| formula | system | method | remark | open-circuit LA velocity along c, vL^D [km/s] |
|---|---|---|---|---|
| wurtzite AlN with Mg on 16.7% of the cation sites and Si on 16.7% of the cation sites | (0001) film at -2% biaxial strain, one quasi-random Al32Mg8Si8N48 cell | r2SCAN meta-GGA | not checked against measurements | 11.17 |
| wz-Al0.67Sc0.33N with a cation-site La concentration of 2.08% | fully relaxed, single Al31Sc16LaN48 SQS | r²SCAN+rVV10 | - | 8.68 |
| wurtzite GaN with charge-compensating vacancies on 2.08% of cation sites and 2.08% of N sites | no external stress, supercell composition Ga47N47 | r²SCAN+rVV10 | not checked against measurements | 7.87 |
| Mg and Si co-doped wurtzite AlN (8.33% and 8.33% of cation sites, respectively) | (0001) film, in-plane biaxial strain -3%, a single quasi-random Al40Mg4Si4N48 configuration | r2SCAN meta-GGA | not checked against measurements | 11.62 |
| wurtzite Al0.67Sc0.33N in which Ti replaces 4.17% of the cations and C replaces 4.17% of the anions | fully relaxed, single Al30Sc16Ti2C2N46 SQS | r²SCAN+rVV10 | - | 8.66 |
| wz-AlN with a cation-site La concentration of 16.7% | (0001) film, in-plane biaxial strain +1%, a single quasi-random Al40La8N48 configuration | DFT-LDA | not checked against measurements | 8.47 |
| wz-GaN with a cation-site Gd concentration of 33.3% | (0001) film, in-plane biaxial strain +2%, a single quasi-random Ga32Gd16N48 configuration | DFT (PBEsol) | not checked against measurements | 5.69 |
| wurtzite Al0.67Sc0.33N with Be on 4.17% of the cation sites and O on 4.17% of the anion sites | stress-free, one quasi-random Al30Sc16Be2N46O2 cell | DFT-LDA | - | 8.50 |